Computed values

Task: estimate the r2SCAN result for PdS (palladium sulfide) in No. 194 (-1% (0001) biaxial strain).
Answer: electronic DOS in a window of about ±0.2 eV centered on the Fermi energy 0.500 states/eV per atom, ΔE vs. the undeformed cell 1.554 meV/atom and half-trace of the in-plane stress tensor (compression negative) -1.571 GPa